First-principles data

hexagonal GaInO3
functional: HSE06
calculated VBM–CBM gap: 3.3 eV
expt.: GaInO3 (β-Ga2O3 type, C2/m): band gap 3.3 eV (approximate)

W2CrSe4Te2 (space group P3m1)
functional: HSE06
calculated VBM–CBM gap: 1.2 eV

Mg2Zn4S5Te (space group P3)
functional: HSE06
calculated VBM–CBM gap: 3.4 eV

MgNaSbI6 (space group P312)
functional: DD-r2SCANH
calculated VBM–CBM gap: 3.4 eV

InAlCo2O8 (space group P-1), ferromagnetic
functional: HSE06
calculated VBM–CBM gap: 0.0 eV

ZnBeSeTe (space group Pmm2), under biaxial strain of -3% in the (010) plane
functional: evGW@r2SCAN
calculated VBM–CBM gap: 2.4 eV

TiCs2F2Br4 (space group C2/m)
functional: MN15-L
calculated VBM–CBM gap: 2.2 eV

AlCd2AgS4 (space group Aem2)
functional: r2SCAN+D3(BJ)
calculated VBM–CBM gap: 1.4 eV

Kr (space group Fm-3m)
functional: BEEF-vdW
calculated VBM–CBM gap: 7.1 eV
expt.: Kr (solid, Fm-3m): band gap 11.7 eV (from Wannier series limit, n=2 and 3 lines, optical exciton series)

laitakarite (Bi4Se3), +2.4% uniaxial deformation along [0001]
functional: optB86b-vdW
calculated VBM–CBM gap: 0.0 eV

Pd5Co3 (space group P4/mmm), under biaxial strain of -3% in the (001) plane
functional: HSE06
calculated VBM–CBM gap: 0.0 eV

Hg3Cd3Se5Te (space group C2/m)
functional: HSE06
calculated VBM–CBM gap: 0.0 eV